First-principles data

ωB97M-V//ωB97X-D3(BJ) predicts that the C2HF3 + H⁻ channel of DEA to gaseous CHF2CHF (parent molecule: 1,2,2-trifluoroethyl radical) (remark: not checked against measurements) has a thermochemical threshold energy at 0 K of 1.06 eV.
B2GP-PLYP-D3(BJ)//ωB97X-D3(BJ) predicts that the gas-phase EI fragmentation pathway GeH3Br + e⁻ → GeH2Br + H⁺ + 2e⁻ (remark: not checked against measurements) has a thermochemical threshold energy at 0 K of 16.99 eV.
PBE0-D3(BJ)//ωB97X-D3(BJ) predicts that the gas-phase dissociative ionization e⁻ + InMe2Ph → InMe2 + Ph⁺ + 2 e⁻ (remark: not checked against measurements) has a thermochemical threshold energy at 0 K of 11.30 eV.
PBE0-D3(BJ)//ωB97X-D3(BJ) predicts that the MoBr3 + O⁻ channel of DEA to gaseous MoOBr3 (remark: not checked against measurements) has a thermochemical threshold energy at 0 K of 4.51 eV.
ωB97M-V//ωB97X-D3(BJ) gives the gas-phase electron-impact dissociative ionization e + Ni(OH)2 → Ni(OH)⁺ + OH + 2e (remark: not checked against measurements) a thermochemical threshold energy at 0 K of 12.38 eV.
CCSD(T)//ωB97X-D3(BJ) predicts that the gas-phase ion-pair formation e⁻ + GaH(OMe) → GaH⁺ + OCH3⁻ + e⁻ (remark: not checked against measurements) has a thermochemical threshold energy at 0 K of 9.31 eV.
ωB97M-V//ωB97X-D3(BJ) predicts that the gas-phase dissociative ionization e⁻ + In(EtCp)Me2 → InMe2⁺ + EtCp + 2 e⁻ (remark: not checked against measurements) has a thermochemical threshold energy at 0 K of 8.36 eV.
CCSD(T)//ωB97X-D3(BJ) gives electron-attachment-induced fragmentation of gaseous Sb(CF3) into CF3⁻ and a neutral antimony atom (remark: not checked against measurements) a thermochemical threshold energy at 0 K of 0.20 eV.
B2GP-PLYP-D3(BJ)//ωB97X-D3(BJ) predicts that the gas-phase dissociative ionization e⁻ + Co(SiCl3)(CO) → Co(SiCl3) + CO⁺ + 2 e⁻ (remark: not checked against measurements) has a thermochemical threshold energy at 0 K of 15.56 eV.
r2SCAN-D4//ωB97X-D3(BJ) gives the fragmentation of an isolated GeF4(OH2) molecule into GeF4⁻ and H2O upon electron attachment (remark: not checked against measurements) a thermochemical threshold energy at 0 K of -1.21 eV.
ωB97M-V//ωB97X-D3(BJ) predicts that the gas-phase EI fragmentation pathway GaHCl + e⁻ → GaH + Cl⁺ + 2e⁻ (remark: not checked against measurements) has a thermochemical threshold energy at 0 K of 15.86 eV.
PBE0-D3(BJ)//ωB97X-D3(BJ) gives the gas-phase dissociative ionization e⁻ + Ta(NtBu)H → Ta(NtBu)⁺ + H + 2 e⁻ (remark: not checked against measurements; a ground state's spin is unsure; lacks the spin-orbit correction) a thermochemical threshold energy at 0 K of 9.35 eV.
B2GP-PLYP-D3(BJ)//ωB97X-D3(BJ) predicts that the gas-phase dissociative electron attachment e⁻ + GaMeCl → GaMe + Cl⁻ (remark: not checked against measurements) has a thermochemical threshold energy at 0 K of -0.58 eV.
r2SCAN-D4//ωB97X-D3(BJ) predicts that the fragmentation of an isolated Si(NCO)3 molecule into Si(NCO)2⁻ and NCO upon electron attachment (remark: not checked against measurements) has a thermochemical threshold energy at 0 K of 2.08 eV.
PBE0-D3(BJ)//ωB97X-D3(BJ) predicts that the gas-phase ion-pair formation e⁻ + MoMeCl5 → MoCl5⁻ + CH3⁺ + e⁻ (remark: not checked against measurements) has a thermochemical threshold energy at 0 K of 6.29 eV.
B2GP-PLYP-D3(BJ)//ωB97X-D3(BJ) gives the gas-phase dissociative ionization e⁻ + LaMe → La⁺ + CH3 + 2 e⁻ (remark: not checked against measurements; an atom's spin-orbit lowering may be too small) a thermochemical threshold energy at 0 K of 8.26 eV.
r2SCAN-D4//ωB97X-D3(BJ) gives the gas-phase dissociative electron attachment e⁻ + EtNH2 → C2H5⁻ + NH2 (parent molecule: ethylamine) (remark: not checked against measurements) a thermochemical threshold energy at 0 K of 3.67 eV.
B2GP-PLYP-D3(BJ)//ωB97X-D3(BJ) predicts that the gas-phase dissociative ionization e⁻ + ZnMe2(NH3) → ZnMe(NH3)⁺ + CH3 + 2 e⁻ (remark: not checked against measurements) has a thermochemical threshold energy at 0 K of 8.03 eV.
CCSD(T)//ωB97X-D3(BJ) gives the gas-phase dissociative ionization e⁻ + IrMe3 → IrMe2 + CH3⁺ + 2 e⁻ (remark: not checked against measurements) a thermochemical threshold energy at 0 K of 12.51 eV.
ωB97M-V//ωB97X-D3(BJ) gives the gas-phase dissociative ionization e⁻ + SiCl3(NMe2) → SiCl2(NMe2) + Cl⁺ + 2 e⁻ (remark: not checked against measurements) a thermochemical threshold energy at 0 K of 17.79 eV.
ωB97M-V//ωB97X-D3(BJ) predicts that Br⁻ formation from gas-phase AlBr by electron attachment with loss of atomic Al (remark: not checked against measurements) has a thermochemical threshold energy at 0 K of 1.30 eV.
r2SCAN-D4//ωB97X-D3(BJ) predicts that IrCl3⁻ formation by electron attachment to gas-phase IrCl3Br with loss of a neutral bromine atom (remark: not checked against measurements; includes a large, rough spin-orbit shift; a ground state's spin is unsure) has a thermochemical threshold energy at 0 K of -0.95 eV.
PBE0-D3(BJ)//ωB97X-D3(BJ) gives the gas-phase dissociative ionization e⁻ + ZnEt2(py) → ZnEt2⁺ + pyridine + 2 e⁻ (py: pyridine) (remark: not checked against measurements) a thermochemical threshold energy at 0 K of 8.32 eV.
r2SCAN-D4//ωB97X-D3(BJ) gives the gas-phase dissociative electron attachment e⁻ + GeHMeCl → GeHMe + Cl⁻ (remark: not checked against measurements) a thermochemical threshold energy at 0 K of -0.24 eV.